Simulation summary

Crystal, Space group, Theory, Median energy of the optical transitions [eV]
Ca3CdS4, "Pmmm, #47", DFT (LDA), 5.399
MgP4O8, P-1, DFT-r2SCAN, 7.233